Relaxed structures from a DFT study of the reaction MoBr4* + H* → MoBr3* + HBr* on Si-terminated Mo3Si(110) precovered with 14.8 H per nm²

They can include metastable forms and reference structures, such as a clean host or a free molecule. Learned potentials proposed many of the starting structures, and made any amorphous part.

A slab (H20Mo48Si24), relaxed in rev-vdW-DF2 with the first 32 atoms held:
92
Lattice="11.9807 0 0 -3.9936 11.2955 0 0 0 22.5" pbc="T T F"
Si 5.99 0 6
Si 9.984 1.412 6
Si 1.997 2.824 6
Si 5.99 4.236 6
Si -1.997 5.648 6
Si 1.997 7.06 6
Si 5.99 8.472 6
Si -1.997 9.884 6
Mo 0.499 0.706 6.865
Mo 3.494 0.706 6.865
Mo -0.499 3.53 6.865
Mo 8.486 3.53 6.865
Mo 4.493 6.354 6.865
Mo 7.488 6.354 6.865
Mo 0.499 9.178 6.865
Mo 3.494 9.178 6.865
Mo 7.987 0.706 7.729
Mo 5.99 2.118 7.729
Mo 3.994 3.53 7.729
Mo 1.997 4.942 7.729
Mo 0 6.354 7.729
Mo -1.997 7.766 7.729
Mo 7.987 9.178 7.729
Mo 5.99 10.589 7.729
Mo 1.498 2.118 8.594
Mo 10.483 2.118 8.594
Mo 6.489 4.942 8.594
Mo 9.485 4.942 8.594
Mo 2.496 7.766 8.594
Mo 5.491 7.766 8.594
Mo -1.498 10.589 8.594
Mo 1.498 10.589 8.594
Si 3.997 1.421 9.425
Si 7.991 2.83 9.427
Si 4.008 5.648 9.442
Si 7.983 7.064 9.43
Si -0.006 8.464 9.404
Si 3.985 9.888 9.414
Si 7.966 11.291 9.433
Si 0 4.24 9.451
Mo 9.413 0.639 10.319
Mo 6.509 0.813 10.328
Mo 5.462 3.413 10.347
Mo 2.545 3.63 10.327
Mo 1.468 6.253 10.338
Mo -1.454 6.443 10.31
Mo -2.619 9.149 10.349
Mo 6.554 9.22 10.354
Mo 2.009 0.685 11.09
Mo 0.017 2.106 11.112
Mo 9.978 3.528 11.117
Mo 7.983 4.936 11.099
Mo 6 6.388 11.147
Mo 3.969 7.797 11.1
Mo 1.976 9.176 11.136
Mo -0.021 10.565 11.108
Mo -0.354 7.962 12.005
Mo 4.362 10.443 11.979
Mo 4.307 1.858 12.209
Mo 3.646 5.167 12.222
Mo 0.393 4.779 12.284
Mo 8.418 7.592 12.274
Mo 7.559 10.71 12.449
H 0.708 0.969 12.531
Mo 7.557 2.218 12.475
H 4.726 6.746 12.53
Si 2.105 2.937 12.627
H -0.744 3.146 12.56
H 8.693 3.849 12.556
Si 5.848 4.103 12.632
Si -1.843 5.758 12.626
H 7.276 6.026 12.577
Si 6.045 0.025 12.665
Si 9.869 1.237 12.652
Si 1.885 6.991 12.711
Si -1.992 9.735 12.717
Si 6.084 8.578 12.86
H 4.887 0.855 13.633
H 3.275 2.319 13.698
H 1.219 3.846 13.724
H 4.624 4.659 13.712
H 2.925 5.946 13.694
H 9.17 6.583 13.687
H -3.114 10.52 13.728
H 10.986 0.564 13.77
H 8.883 2.014 13.77
H 6.855 3.43 13.752
H -0.624 5.237 13.762
H 8.161 7.961 13.931
H 6.992 9.981 13.896
H 7.119 1.552 13.983
H 5.544 8.229 14.217
